With harmonic transition-state theory on RPBE//rev-vdW-DF2, we obtain for Ni(CH2CHCH2)(a) → Ni(a) + CH2CHCH2(a) on the NiAl(100) surface terminated by Al a log10 of the forward rate constant in s⁻¹ at 200 °C of 4.9, a log10 of the forward rate constant in s⁻¹ at 300 °C of 6.3, a log10 of the forward rate constant in s⁻¹ at 400 °C of 7.3 and a log10 of the site-normalized backward rate constant in s⁻¹ at unit coverages, 300 °C of 5.2.
With HSE06 on r2SCAN geometries, we obtain for an O vacancy holding one H (charge 0; as H on metal; the missing O was bonded to 1 Ga and 3 Zn; nearest metals Zn at 1.8 Å, Zn at 1.9 Å, Ga at 1.9 Å, Ga at 2.9 Å and Zn at 3.0 Å) in a-GaZnO (Ga:Zn = 1:1) (remark: not checked against measurements; a learned potential made the glass; it may ionize in a larger cell; this form is never the stable one in HSE06) a standard deviation of the full EPR spectrum due to In, Ga and H hyperfine splittings of 156.1 mT, a square root of the second central moment of the full EPR spectrum due to In, Ga and H hyperfine interactions without the nucleus contributing most of 8.5 mT and a spin-density participation ratio normalised to a cell of about 160 atoms of 0.025.
With r2SCAN+rVV10, we obtain for the band of the Si-O stretch of O bonded to Ga and Si (mixed with the Ga-O stretch of O bonded to Ga and Si; one mode per cell) at the reacting site after the step Ga-O-H* + HfCl4 → Ga-O-HfCl3* + HCl (earlier: GaMe3 binds at O-H and loses Me as CH4, then H2O replaces the grafted group's Me with OH, releasing CH4 (twice)) on (101)-oriented alpha-cristobalite SiO2 with 4.9 Q3 Si-OH surface sites per nm² (slab model with a cell area of 1.6 nm²) (remark: such values missed their lab check in r2SCAN+rVV10; the product may have lower forms) a harmonic normal-mode frequency of 1087 cm^-1 and a harmonic frequency of the deuterated isotopologue (D replacing H) of 1084 cm^-1.
Calculations on the reaction Ir(MeCp)(cod)* + O* → Ir(MeCp)* + cyclo[CH(O)CH2CH2CHCHCH2CH2CH]* on Ir(111) precovered with 7.4 O per nm² (1.61 nm² cell, cod: 1,5-cyclooctadiene) with rev-vdW-DF2 (remark: this method missed its lab check on clean surfaces' barriers; includes a transfer of charge that depends on the cell, and is probably overstated; DFT didn't follow the whole path) yield a barrier height from the separately adsorbed reactants of 2.48 eV.